Computed values

Sc2CrH6 (Fm-3m), (111) surface, 15.0 Å film; HSE; calculated energy band gap: 1.57 eV
MoNi9Al2 (P4/mmm); MVS; near-Fermi-level density of states (DOS, window half-width ≈ 0.4 eV): 0.630 states/eV per atom
CdHg2S3 (I-4m2); GW (G₀W₀@r2SCAN); calculated energy band gap: 0.64 eV
trigonal Sn4Ge2STe5 (P3m1, no. 156), neutral antisite Ge on the Te sublattice (Ge_Te) (site 1 of 5), 36-atom host supercell; r²SCAN; calculated ε(lowest unoccupied) − ε(highest occupied): 0.000 eV
monoclinic Zr5C4N (C2/m, no. 12), neutral C vacancy defect (Vac_C) (site 2 of 2), 30-atom host supercell; r²SCAN; mean outward NN displacement Δr around the defect: 0.106 Å; largest host-atom relaxation distance: 0.113 Å
rutile IrO2, Zr-for-Ir substitution (Zr_Ir), 1/8 substitution; r²SCAN (remark: doubtful); energy of substitution: -7.06 eV
trigonal PbCdSnS3 (P3m1, no. 156); r²SCAN; mean atomic volume: 23.8 Å³ per atom
trigonal La3O8 (P-31m, no. 162); MACE-MPA-0 (machine-learned potential); E_form: -1.79 eV/atom
TaV4Ni (Cmmm); r²SCAN; mean atomic volume: 13.6 Å³ per atom
orthorhombic InAlPSb (Pmc21, no. 26), Si-for-Sb substitution (Si_Sb), 1/8 substitution; r²SCAN (remark: doubtful); energy of substitution: 0.92 eV
Li5NBr2 (Immm), Cl substituting for Br, 1 in 8; r²SCAN; unit-cell edge length a: 3.877 Å; lattice parameter b: 5.980 Å; lattice constant c: 11.68 Å; average of the 6 shortest interatomic distances from the doping site: 2.601 Å; relative variation of the volume per atom: -1.413 %
GeBiTe3 (P-31m), sheet, 1 layer; rVV10; VBM depth below vacuum: 5.42 eV